First-principles data

| Compound | System | Theory | Remark | Harmonic free energy of adsorption at 10 Pa (200 °C) [eV] | Harmonic free energy of adsorption at 10 Pa (300 °C) [eV] | Harmonic free energy of adsorption at 10 Pa (400 °C) [eV] |
|---|---|---|---|---|---|---|
| Ti(N(CH3)2)2Cl2 adsorbed on Al-terminated Al3Ti(110) | - | rev-vdW-DF2 | this method missed its lab check on binding energies | -0.40 | -0.05 | 0.31 |
| SiHF3 adsorbed on the Rh (211) facet | - | rev-vdW-DF2 | this method missed its lab check on binding energies; some starts fell apart, so it may be short-lived | 0.88 | 1.09 | 1.30 |
| C2H2 adsorbed on Si-terminated Mo5Si3(110) | - | rev-vdW-DF2 | this method missed its lab check on binding energies | -1.42 | -1.15 | -0.89 |
| AlH(CH3)Cl adsorbed on Al-terminated Al3Ta(110) | - | r2SCAN+rVV10//rev-vdW-DF2 | the same calculation in rev-vdW-DF2 missed its lab check on binding energies | -0.86 | -0.58 | -0.32 |
| CH3F adsorbed on the Mo (110) facet | - | rev-vdW-DF2 | this method missed its lab check on binding energies | 0.70 | 0.91 | 1.11 |
| surface-bound TiF3 on silicon-terminated C54-TiSi2(111) | - | RPBE//rev-vdW-DF2 | the same calculation in rev-vdW-DF2 missed its lab check on binding energies | 0.12 | 0.37 | 0.61 |
| Ir(CH2CHCH2)3* on Al/Ir-terminated IrAl(110) | - | r2SCAN+rVV10//rev-vdW-DF2 | the same calculation in rev-vdW-DF2 missed its lab check on binding energies | 0.43 | 0.72 | 1.01 |
| NiF2* on Ni/Si-terminated NiSi(111) | - | r2SCAN+rVV10//rev-vdW-DF2 | the same calculation in rev-vdW-DF2 missed its lab check on binding energies; some starts fell apart, so it may be short-lived | -3.07 | -2.80 | -2.54 |
| MoBr4 on (110)-oriented tetragonal MoSi2 with a mixed Mo/Si terminating layer | - | optB88-vdW//rev-vdW-DF2 | the same calculation in rev-vdW-DF2 missed its lab check on binding energies | -3.84 | -3.54 | -3.25 |
| Ni(CH2CHCH2)2 adsorbed on Ni-terminated δ-Ni2Si(100) (axes b < a < c) | - | r2SCAN+rVV10//rev-vdW-DF2 | the same calculation in rev-vdW-DF2 missed its lab check on binding energies | -1.83 | -1.55 | -1.26 |
| CH3C(CH3)C(CH3)CH3 adsorbed on the Ru (0001) facet | - | r2SCAN+rVV10//rev-vdW-DF2 | the same calculation in rev-vdW-DF2 missed its lab check on binding energies | -0.22 | 0.07 | 0.37 |
| CH3I adsorbed on Si-terminated IrSi(011) (axes b < a < c) | - | rev-vdW-DF2 | this method missed its lab check on binding energies | 0.47 | 0.69 | 0.91 |
| Si2H6 adsorbed on Si-terminated NiSi2(111) | - | optB88-vdW//rev-vdW-DF2 | the same calculation in rev-vdW-DF2 missed its lab check on binding energies | 0.65 | 0.87 | 1.08 |
| TiI3 on Al-terminated γ-TiAl(110) | - | rev-vdW-DF2 | this method missed its lab check on binding energies | -1.66 | -1.38 | -1.10 |
| adsorbed 1,3-C6H8 (cyclohexadiene) on Ir(211) | chd: 1,3-cyclohexadiene | optB88-vdW//rev-vdW-DF2 | the same calculation in rev-vdW-DF2 missed its lab check on binding energies | -1.91 | -1.63 | -1.35 |
| SiHCl3 adsorbed on the Ni (111) facet | - | rev-vdW-DF2 | this method missed its lab check on binding energies; some starts fell apart, so it may be short-lived | 0.76 | 0.99 | 1.22 |
| SiF3CH3 adsorbed on Si-terminated CoSi2(111) | - | r2SCAN+rVV10//rev-vdW-DF2 | the same calculation in rev-vdW-DF2 missed its lab check on binding energies | 0.83 | 1.05 | 1.26 |
| Al(C2H5)2Br* on Al/Sc-terminated Al3Sc(111) | - | rev-vdW-DF2 | this method missed its lab check on binding energies; some starts fell apart, so it may be short-lived | -0.42 | -0.15 | 0.12 |
| SiCl3N(C(CH3)(NCH(CH3)2))(CH(CH3)2) adsorbed on Co/Si-terminated CoSi(100) | - | rev-vdW-DF2 | this method missed its lab check on binding energies; a lower, chelated state may have been missed | 0.56 | 0.86 | 1.15 |
| MoF4 adsorbed on the Mo/N-terminated (001) surface of β-Mo2N | - | RPBE//rev-vdW-DF2 | the same calculation in rev-vdW-DF2 missed its lab check on binding energies | -2.05 | -1.72 | -1.40 |
| adsorbed C2H2 on the silicon-terminated (210) surface of TiSi (indexed with b < c < a) | - | r2SCAN+rVV10//rev-vdW-DF2 | the same calculation in rev-vdW-DF2 missed its lab check on binding energies | -1.45 | -1.19 | -0.93 |
| NH2CH2CH2NH2* on Al/Ni-terminated NiAl(110) | - | r2SCAN+rVV10//rev-vdW-DF2 | the same calculation in rev-vdW-DF2 missed its lab check on binding energies | -0.29 | -0.01 | 0.27 |
| SiF2 adsorbed on Si-terminated TaSi2(10-12) | - | optB88-vdW//rev-vdW-DF2 | the same calculation in rev-vdW-DF2 missed its lab check on binding energies | -0.44 | -0.20 | 0.04 |
| HCN adsorbed on Hf/N-terminated HfN(100) | - | optB88-vdW//rev-vdW-DF2 | the same calculation in rev-vdW-DF2 missed its lab check on binding energies; the program warned about an electronic state | -0.72 | -0.47 | -0.22 |
| AlCl surface species on a RuAl(100) slab with aluminum termination | - | r2SCAN+rVV10//rev-vdW-DF2 | the same calculation in rev-vdW-DF2 missed its lab check on binding energies | -0.41 | -0.18 | 0.05 |
| MoF5 adsorbed on Si-terminated Mo3Si(110) | - | rev-vdW-DF2 | this method missed its lab check on binding energies; some starts fell apart, so it may be short-lived | -1.36 | -1.05 | -0.75 |
| AlBr3 adsorbed on W(110) | - | r2SCAN+rVV10//rev-vdW-DF2 | the same calculation in rev-vdW-DF2 missed its lab check on binding energies; a pose with a barely broken bond is lower; some starts fell apart, so it may be short-lived | -1.85 | -1.60 | -1.35 |
| Al(EtCp) adsorbed on Al/Co-terminated CoAl(110) | - | r2SCAN+rVV10//rev-vdW-DF2 | the same calculation in rev-vdW-DF2 missed its lab check on binding energies; the slab's lower magnetic state isn't used | -2.31 | -2.03 | -1.76 |
| cyclo[C(CH2)CHCHCHCH] adsorbed on Si-terminated PtSi(011) (axes b < a < c) | - | rev-vdW-DF2 | this method missed its lab check on binding energies | -1.38 | -1.10 | -0.81 |
| C2H4 adsorbed on the Co (0001) facet | - | r2SCAN+rVV10//rev-vdW-DF2 | the same calculation in rev-vdW-DF2 missed its lab check on binding energies | -0.14 | 0.10 | 0.35 |
| SiI2 adsorbed on Si-terminated tetragonal WSi2(112) | - | optB88-vdW//rev-vdW-DF2 | the same calculation in rev-vdW-DF2 missed its lab check on binding energies; a pose with a barely broken bond is lower; some starts fell apart, so it may be short-lived | -1.05 | -0.77 | -0.50 |